We ran DFT-PBEsol on ordered Mg0.6Hg0.4Se0.1S0.1Te0.8 in No. 6 and found that its me* is 0.06 m_e.
We ran SCAN+rVV10 on Ca2ZrO4 in No. 55 and found that its me* is 0.91 m_e.
We ran DFT (LDA) on a two-dimensional crystal of NbSe2Br2 in No. 12 (1 layer) and found that its me* is 0.94 m_e.
We ran WC on BeCdGe2As4 in No. 82 (remark: doubtful: the gap is so narrow that the bands may be inverted) and found that its me* is 0.03 m_e.
We ran DFT (r2SCAN) on BaCaTiSe4 in No. 11 and found that its me* is 1.33 m_e.
When ordered Mg0.5Cd0.5Te0.5Se0.5 in No. 9 is calculated with DFT (r2SCAN), the me* is 0.16 m_e.
When ordered Pb3SnTe0.5S1.5Se2 in No. 8 is calculated with DFT (r2SCAN), the me* is 0.19 m_e.
When Mg4SeTe3 in Amm2 is calculated with PBEsol+D3(BJ), the me* is 0.19 m_e.
We ran hybrid DFT (HSE06) on ordered MgAl1.5Ga0.5S2Se2 in No. 1 and found that its me* is 0.27 m_e.
We ran HISS+SOC on InGa4AlSb6 in No. 8 and found that its me* is 0.15 m_e.
When orthorhombic AgCNS is calculated with DFT-PBEsol, the me* is 0.64 m_e.
We ran rev-vdW-DF2 on AgP2BiSe6 in No. 148 and found that its me* is 0.20 m_e.
We ran r²SCAN+SOC on Lu2TlF7 in No. 65 and found that its me* is 1.33 m_e.
When Rb2HgGeSe4 in No. 121 is calculated with hybrid DFT (HSE06), the me* is 0.45 m_e.
When Sr2SbNO3 in No. 63 is calculated with DFT (LDA), the me* is 0.35 m_e.
We ran DFT (r2SCAN) on Zn2HfGeO6 in No. 146 and found that its me* is 0.34 m_e.
We ran DFT (r2SCAN) on Ba3ZnNi2O6 in C2 and found that its me* is 0.85 m_e.
We ran DFT (r2SCAN) on Na5PO4Te in No. 129 and found that its me* is 0.38 m_e.
When CaCdNb4O12 in No. 12 is calculated with DFT (r2SCAN), the me* is 1.40 m_e.
When Cs2AgAuCl2F4 in No. 69 is calculated with hybrid DFT (HSE06), the me* is 0.64 m_e.
When ordered In0.2Ga0.2Al0.6As0.6Sb0.4 in No. 21 is calculated with DFT-PBEsol, the me* is 0.06 m_e.
When Ga4GeSb2Te in No. 121 is calculated with HISS (remark: doubtful), the me* is 0.06 m_e.
When CuTa2O6 in P-1 is calculated with r²SCAN+rVV10 (remark: not the ground state; doubtful), the me* is 2.30 m_e.
When ordered Cd0.2Hg0.8S0.4Se0.6 in No. 119 is calculated with TASK (remark: doubtful: the gap is so narrow that the bands may be inverted), the me* is 0.03 m_e.
We ran r²SCAN+D3(BJ) on a two-dimensional crystal of BaSbSe2F in No. 14 (1 layer) and found that its me* is 0.28 m_e.
When ordered Ag2HgSi0.5Ge0.5S4 in No. 6 is calculated with DFT (r2SCAN), the me* is 0.16 m_e.
We ran DFT (r2SCAN) on ScBi3Se6 in P21/m and found that its me* is 0.37 m_e.
When AgZnPS4 in No. 82 is calculated with LMBJ, the me* is 2.06 m_e.
When MgPbS2 in No. 166 is calculated with DFT (r2SCAN), the me* is 0.33 m_e.
We ran DFT (r2SCAN) on LuAlO3 in Pm-3m and found that its me* is 0.46 m_e.
We ran DFT (r2SCAN) on Cu2Zn3HgB2Se8 in C2 and found that its me* is 0.13 m_e.
When Mg3BeC2 in Pn-3m is calculated with DFT-PBEsol, the me* is 0.26 m_e.